Computed values

| Compound | System | Method | Remark | Result |
|---|---|---|---|---|
| the reaction Ti(C6H6)* → Ti(cyclo[CCHCHCHCHCH])* + H* on Si-terminated C54-TiSi2(111) | - | r2SCAN+rVV10//rev-vdW-DF2 | the same calculation in rev-vdW-DF2 missed its lab check; the barrier may be too low, as DFT didn't follow the whole path | intrinsic activation energy of the surface step, from the adsorbed reactant 1.97 eV |
| Mo(110) (clean surface) | reaction [O]* + MoCl5 → Cl* + [O]MoCl4* at a full inhibitor layer of pivalic acid (bound by tBuCOOH → C5H9O* + O* + ½ H2; 2.6 per nm²), 1.54 nm² cell | r2SCAN+rVV10 | not checked against measurements; from a constrained structure, not a true saddle; the top may be a constrained point on the way into the layer | saddle-point energy relative to the isolated reactants -0.94 eV |
| the aqueous cleavage of the Si-N bond of Si(NH2)2F-NHSiH3 (a cluster model of silicon nitride) by H3PO4 | 4 further explicit waters, etchant at 1 mol/L, associative path | LC-ωPBE-D3(BJ)/SMD//B3LYP-D4 | this method missed its lab check | ΔG(separated reactants → reactant complex) at 25 °C 2.2 kJ/mol; ΔG‡(TS1) vs. separated reactants (Si–O formation, 25 °C) 5.6 kJ/mol; G(first intermediate, adduct) − G(separated reactants) at 25 °C -38.7 kJ/mol; relative Gibbs energy of TS2 (2 H transfers, 25 °C, separated reactants = 0) -19.5 kJ/mol; Gibbs free energy change from the separated reactants to the second intermediate, an adduct, at 25 °C -66.0 kJ/mol; G$_{rel}$ of the 3rd TS (Si-O bond-forming step, T = 25 °C, zero at separated reactants) -40.5 kJ/mol |
| gas-phase ion-pair dissociation e⁻ + (CF$_3$)$_2$CHOH → (CF$_3$)$_2$COH⁺ + H⁻ + e⁻ | parent molecule: hexafluoroisopropanol | B2GP-PLYP-D3(BJ)//ωB97X-D3(BJ) | not checked against measurements | thermodynamic threshold energy at 0 K 12.23 eV |